When the reaction GaCl(g) + NH2* → NH(GaHCl)* (insertion in a surface bond) at a surface Al atom on H-passivated AlN(0001), except at the reaction site (75% H coverage of the top-layer atoms, H bonded to a neighbouring Al, lateral cell area 1.00 nm²) is calculated with RPBE//r2SCAN+rVV10 (remark: not checked against measurements; a lower path may exist; other bonds change too; the surface rearranged as it relaxed), the reverse activation energy is 1.82 eV. We ran HSE06-D3(BJ)//r2SCAN+rVV10 with a ωB97M-V cluster correction on the etch step (*O)3SiBr + HF(g) + H2O(g) → (*O)3SiF + HBr(g) + H2O(g) (HF replacing Br, with H2O as the proton's relay) on α-cristobalite SiO2(101) surface with 4.9 single silanols/nm² (simulation cell of 1.63 nm²) (remark: r2SCAN+rVV10 missed its lab check on barriers; a higher saddle may lie on the way; a lower path may exist; the saddle covers only part of the step) and found that its backward activation energy E_a,b (adsorbed products as reference) is 1.33 eV. When the reaction OH* + CF3COOH → O2CCF3* + H2O (surface group's replacement) on hydroxylated anatase TiO2(001), OH_t density = 4.7 nm⁻² (t = terminal) (A = 1.28 nm² per surface cell) is calculated with RPBE//r2SCAN+rVV10 (remark: not checked against measurements; a higher saddle may lie on the way; the saddle covers only a later part of the step; the saddle covers only part of the step), the energy barrier of the reverse surface reaction, from adsorbed products is -0.11 eV. We ran HISS on an O vacancy close to the o-Hf0.5Zr0.5O2(100)/a-Al2O3 heterointerface (1.3 Å into the amorphous Al2O3 from interface 1, total charge 0, reaction: the O vacancy + H2 → 2 H on its cations) (remark: one path at one site in one model; not checked against measurements) and found that its reverse activation energy is 2.35 eV. We ran HSE06 on an In dangling bond with two As and two O back-bonds close to the interface between Al2O3 and the In-terminated InAs(001) surface (1.0 Å into the InAs from interface 1, the upper cation-terminated (001) face of InAs against Al2O3, total charge 0, reaction: In-H → bare In + H in a nearby bond) (remark: one path at one site in one model; the atom ends bonded to another, not bare; the bonds that change differ from those named; an end point may not be fully relaxed; more than one step, with one saddle converged; HSE06 and r2SCAN have different tops; not checked against measurements) and found that its reverse activation energy is 0.89 eV. When a silicon dangling bond back-bonded to three oxygen atoms near the interface of SiO2 with Si(110) (4.3 Å into the amorphous SiO2 from interface 2, total charge 0, reaction: Si• + NH3 → Si-NH2 + H) is calculated with HISS (remark: one path at one site in one model; the bonds that change differ from those named; an end point may not be fully relaxed; not checked against measurements), the reverse activation energy is 0.53 eV. When the etch step I(g) → I (on its neighbour Si), with the surface's Si-Si (the named bond) parted, and Si-H formed (the first reaction of I• near the Si-Si dimer bond of (*Si)2(*SiH)SiI) on Si(100) 2×1 with both atoms of every dimer bearing one H (surface area of 1.18 nm² per cell) is calculated with HSE06-D3(BJ)//r2SCAN+rVV10 (remark: this method missed its lab check on barriers; a barrierless path may exist; another bond may react more easily; semilocal DFT tends to lower or remove radicals' barriers; the etchant has already bound at the start; the saddle covers only part of the step; the saddle may be that of another motion), the reverse activation energy is 0.32 eV. We ran HISS on the •As(Ga2As) dangling bond near the Al2O3/GaAs(001) interface with As termination (1.2 Å into the GaAs from interface 1, the upper As-terminated (001) face of GaAs against Al2O3, total charge 0, reaction: As• + HF → As-F + H) (remark: one path at one site in one model; the dangling bond's spin starts on another atom; the released atom ends up bonded, not free; an end point may not be fully relaxed; more than one step, with one saddle converged; the path dips below its end; not checked against measurements) and found that its reverse activation energy is 1.14 eV. We ran RPBE//r2SCAN+rVV10 on the etch step *ZnCl + HCl(g) → *ZnCl-Cl + H (on 1 S) (HCl splitting its H-Cl bond; once the site has reacted with 1 HCl) on bare cubic zinc-blende ZnS(110) (surface area of 1.22 nm² per cell) (remark: not checked against measurements; a barrierless path may exist; a higher saddle may lie on the way; the saddle covers only a later part of the step; the saddle covers only part of the step) and found that its reverse activation energy is 0.07 eV. When the ligand transfer O* + NbF5 → O-NbF4* + F*, which hands F to a top Ga atom (originally bonded to 3 O) on bare β-Ga2O3(010) (1.37 nm² cell) is calculated with rev-vdW-DF2//r2SCAN+rVV10 (remark: not checked against measurements; a higher saddle may lie on the way; includes a rearrangement of the surface; the saddle may be that of another motion; the surface is metastable, as it has a lower form), the reverse activation energy is 1.00 eV. When the etch step (*N)2Si(OH)2 + H2O(g) → (*N)Si(OH)3 + *NH (H2O breaking the Si-N back bond; once the site has reacted with 1 H2O; the site also has a dative bond to *NH2) on β-Si3N4(0001) with 6.0 OH and 6.0 NH per nm² (1.50 nm² cell) is calculated with RPBE//r2SCAN+rVV10 (remark: r2SCAN+rVV10 missed its lab check on barriers; a higher saddle may lie on the way; includes the relief of any strain from the step before; other bonds change too; the surface is metastable, as it has a lower form), the reverse activation energy is 2.57 eV. When Si DB with Si_2O backbonding near the Al2O3/Si(001) interface (0.6 Å into the Si from interface 1, the upper (001) face of Si against Al2O3, total charge +1, reaction: Si-H → bare Si + H in a nearby bond) is calculated with HISS (remark: one path at one site in one model; the same calculation in HSE06 missed its lab check), the reverse activation energy is 0.84 eV. We ran HISS on an In dangling bond (backed by two P and one O) near the interface of Al2O3 on In-terminated InP(001) (0.4 Å into the InP from interface 2, the lower cation-terminated (001) face of InP against Al2O3, total charge +1, reaction: In-H → bare In + H in a nearby bond) (remark: one path at one site in one model; the atom ends bonded to another, not bare; the bonds that change differ from those named; the products have a lower arrangement; not checked against measurements) and found that its reverse activation energy is 0.80 eV. We ran rev-vdW-DF2//r2SCAN+rVV10 on the reaction F* + SiMe3* → SiMe3F (ligand's removal by a reducing agent's fragment; following SiMe3F → SiMe3* + F*; the grafted Si is bonded to one Ir of the surface) on bare Ir(111) (1.02 nm² cell) (remark: not checked against measurements; other bonds change too) and found that its energy barrier of the reverse surface reaction, from adsorbed products is 1.10 eV. We ran rev-vdW-DF2//r2SCAN+rVV10 on the etch step (*Ge)GeF3 + HF(g) + HF(g) → *GeH + GeF4(g) + HF(g) (HF breaking the last Ge-Ge back bond, with a second HF as the proton's relay; once the site has reacted with 2 HF) on hydrogen-terminated germanium (111) with one Ge-H bond per top-layer atom (simulation cell of 1.25 nm²) (remark: r2SCAN+rVV10 missed its lab check on barriers; may include the relief of strain in an etched pit; other bonds change too) and found that its E_a,rev (from an intermediate) is 0.85 eV. When a Si dangling bond (backed by three C) near the interface of Al2O3 on 4H-SiC(0001) (0.8 Å into the 4H-SiC from interface 1, the Si face, (0001), of 4H-SiC against Al2O3, total charge 0, reaction: Si• + NH3 → Si-NH2 + H) is calculated with r2SCAN (remark: one path at one site in one model; an end point may not be fully relaxed; the climb out of an intermediate well exceeds this barrier; more than one step, with one saddle converged; not checked against measurements), the reverse activation energy is 1.18 eV. When the etch step *Ga + *AsH + HF(g) + NH3(g) → *Ga-F + *AsH-H + NH3(g) (HF splitting its H-F bond over Ga and AsH, with NH3 as the proton's relay) on (2×2) GaAs(100) capped by As dimers, one H per dimer (surface area of 1.28 nm² per cell) is calculated with r2SCAN+rVV10 (remark: not checked against measurements; a higher saddle may lie on the way; a lower path may exist; the saddle covers only a later part of the step; the saddle covers only part of the step), the transition-state energy relative to the adsorbed products is 0.33 eV. When a Si dangling bond back-bonded to three C atoms near the interface of SiO2 on the polar (0001) and (000-1) faces of 4H-SiC (0.8 Å into the 4H-SiC from interface 1, the Si face, (0001), of 4H-SiC against SiO2, total charge -1, reaction: Si-H → bare Si + H in a nearby bond) is calculated with r2SCAN (remark: one path at one site in one model; the climb out of an intermediate well exceeds this barrier; more than one step, with one saddle converged; the same calculation in HSE06 missed its lab check), the reverse activation energy is 0.13 eV. We ran ωB97M-V//r2SCAN+rVV10 on the ligand transfer F* + Sn(acac)2 → acac* + SnF(acac), which hands acac to a top Sn atom (originally bonded to 6 F) on (001) SnF4 surface (surface area of 1.65 nm² per cell) (remark: r2SCAN+rVV10 missed its lab check on barriers; a higher saddle may lie on the way; the saddle covers only a later part of the step; the saddle covers only part of the step) and found that its transition-state energy relative to the adsorbed products is 0.15 eV. When the etch step *ReBr2 + *Br → ReBr3(g) (the Re is an adatom, and takes Br from the terrace) on Re(0001) + 1.0 Br nm⁻² (terrace) (surface area of 1.05 nm² per cell) is calculated with RPBE//r2SCAN+rVV10 (remark: not checked against measurements), the transition-state energy relative to the adsorbed products is 0.30 eV. We ran HSE06-D3(BJ)//r2SCAN+rVV10 on the etch step *Zn + *OH + HF(g) + HF(g) → *Zn-F + HF(g) + H2O(g) (HF turning OH into H2O, with a second HF as the proton's relay) on hydroxylated wurtzite ZnO(10-10), with 3.0 terminal OH, 3.0 bridging OH and 3.0 H2O per nm² (simulation cell of 1.34 nm²) (remark: not checked against measurements; a barrierless path may exist; a higher saddle may lie on the way; the saddle covers only a later part of the step; the saddle covers only part of the step) and found that its backward activation energy E_a,b (adsorbed products as reference) is 0.27 eV. We ran r2SCAN+rVV10 on a regular Hf-O bond near the interface of HfO2 on Ge(001) (1.8 Å into the amorphous HfO2 from interface 1, the upper (001) face of Ge against HfO2, total charge 0, reaction: among the atoms of Hf-O + H2O, a step that breaks Ge-Ge, O-Hf, O-Hf, Hf-O and O-H and forms Ge-O, Hf-O, Hf-O and O-H) (remark: one path at one site in one model; a more direct path may be much lower; an end point may not be fully relaxed; not checked against measurements) and found that its reverse activation energy is 2.42 eV. We ran RPBE//r2SCAN+rVV10 on the reaction AsH2* + H* → AsH* + H2(g) (elimination from an adsorbed fragment; the group's H leaves with the other site's H) at two bonded surface atoms (Ge-AsH2 and Ge-H) on otherwise H-covered Si(110) (1.25 nm² cell) (remark: not checked against measurements; the path's product lies well above the lowest) and found that its reverse energy barrier from the product state before desorption is 0.06 eV. We ran ωB97M-V//r2SCAN+rVV10 on the etch step *Ga + *OH + HBr(g) → *Ga-Br + H2O(g) (HBr turning OH into H2O) on GaN(0001) surface with 3/4 ML OH and 1/4 ML H2O atop the surface Ga atoms (surface area of 1.05 nm² per cell) (remark: not checked against measurements; a higher saddle may lie on the way; other bonds change too; the polar slab has an unscreened field; the saddle covers only a later part of the step; the saddle covers only part of the step; the saddle may be that of another motion; the surface is metastable, as it has a lower form) and found that its transition-state energy relative to the adsorbed products is 0.11 eV.